DFT results

| formula | symmetry | system | method | remark | result |
|---|---|---|---|---|---|
| ordered Rb0.8K0.2F | I4/m, No. 87 | - | DFT (PBEsol) | - | me* 0.48 m_e |
| Mo13Ta3 | Pm-3m, No. 221 | - | r2SCAN meta-GGA | - | mass density 11.62 g cm⁻³; ⟨dNN⟩ 2.740 Å; lattice parameter a 6.347 Å; average distance from Ta to its 8 nearest neighbors 2.754 Å |
| AlMgRu4Sc2 | P4/mmm, No. 123 | - | HSE12s | - | DOS within ~0.4 eV of EF 0.659 states/eV per atom |
| Ba2CdH6 | I4/mmm | neutral H vacancy (2-fold site), 36-atom cell | r2SCAN meta-GGA | doubtful: the moment doesn't fit the electron count, so bands are partly filled on this k-mesh | total spin magnetic moment of the cell 0.630 μB; largest atomic spin magnetic moment 0.012 μB |
| Ag5Cu6NiSn4 | Pm, No. 6 | - | r2SCAN meta-GGA | - | DOS within ~0.4 eV of EF 0.296 states/eV per atom |
| C2Hf8N3 | C2/m, No. 12 | (110)-oriented surface, 11.0 Å film | DFT (PBEsol) | - | γ_surf 2.42 J/m2 |
| La3Cu | Pnma | (100) surface, 10.5 Å film | WC | doubtful: it includes the strain energy of another functional's geometry | γ_surf 1.10 J/m2 |
| CaSn2Te3 | P-3m1 | (11-20) surface, 4.5 Å film | SOGGA | - | ionization energy 4.90 eV |
| F7GaNa2Ni | Imma, No. 74 | - | PBEsol+DMFT | not the ground state | maximum PM-phase persistent d-shell moment 1.926 μB; highest instantaneous on-site magnetic moment of the d electrons 1.945 μB |
| Ti3Mo13 | Amm2 | neutral Mo vacancy (site 1 of 7), 32-atom cell | r2SCAN meta-GGA | - | mean outward relaxation of the nearest neighbours around the defect -0.029 Å; largest atomic shift in the host crystal 0.060 Å |
| La2NaO6Ta | R3, No. 146 | neutral sodium-on-lanthanum antisite defect (site 1 of 2), 30-atom cell | r2SCAN meta-GGA | doubtful: the cell, or its vacuum, may be too small for this result | mean outward relaxation of the nearest neighbours around the defect 0.092 Å; largest atomic shift in the host crystal 0.751 Å |
| rubidium nickel tribromide | P6_3/mmc, No. 194 | (11-20)-oriented surface, 7.2 Å film | PBEsol+DMFT | not the ground state | maximum PM-phase persistent d-shell moment 1.881 μB; highest instantaneous on-site magnetic moment of the d electrons 1.913 μB |
| ordered AgGaS0.5Se1.5 | C2, No. 5 | (100)-oriented surface, 5.4 Å film | r2SCAN+D3(BJ) | - | calculated bandgap energy 1.74 eV |
| Pd5SiZn2 | Pbam, No. 55 | (100)-oriented surface, 10.7 Å film | DFT (PBEsol) | - | E_vac − EF 4.54 eV |
| Sr2ZnGeN | P-1 | neutral Zn vacancy, 30-atom cell | r2SCAN+SOC | - | DOS within ~0.4 eV of EF 0.178 states/eV per atom |
| SSeTlY | P6_3mc, No. 186 | - | DFT (PBEsol) | - | me* 0.41 m_e |